{"formula": "TaCs2Br2I4", "sg": "C2/m", "case": "(110) face, 19.3 Å film", "xc": "GGA-PBEsol", "mean distance to the nearest neighbour [Å]": 2.920, "distance between the film's outermost nuclei [Å]": 16.22, "shortest distance between two atoms [Å]": 2.535}
{"formula": "YSrO4", "sg": "C2/m", "xc": "SevenNet-l3i5 (machine-learned potential)", "volume [Å³/atom]": 15.3}
{"formula": "Y2CaSe4", "sg": "P2/m", "case": "neutral calcium self-interstitial (Ca_{i}), 28-atom cell", "xc": "GGA-PBEsol", "remark": "doubtful", "net spin moment of the cell [μB]": 0.286, "largest spin moment on one atom [μB]": 0.019}
{"formula": "CaCu2Sb2O4Se2", "sg": "P-1", "case": "P substituting for Se, 1 in 8", "xc": "r²SCAN", "remark": "doubtful: it includes the strain energy of another functional's geometry", "substitution energy [eV]": 1.06}
{"formula": "HgCu2SiS3Se", "sg": "Cm", "case": "(010) face, 15.5 Å film", "xc": "HSE", "ionization energy [eV]": 6.30}
{"formula": "BeP2", "sg": "C2/c", "case": "(001) face, 7.5 Å film", "xc": "r²SCAN", "surface energy [J/m2]": 1.49}
{"formula": "ScSbS", "sg": "P4/nmm", "xc": "GGA-PBEsol", "remark": "doubtful", "density of states within about 0.4 eV of the Fermi level [states/eV per atom]": 0.084}
{"formula": "CrMo2VO6", "sg": "R3", "case": "neutral vanadium-site vacancy (v_{V}), 40-atom cell", "xc": "GGA-PBEsol", "remark": "doubtful: the cell, or its vacuum, may be too small for this result", "net spin moment of the cell [μB]": 3.001, "largest spin moment on one atom [μB]": 1.996}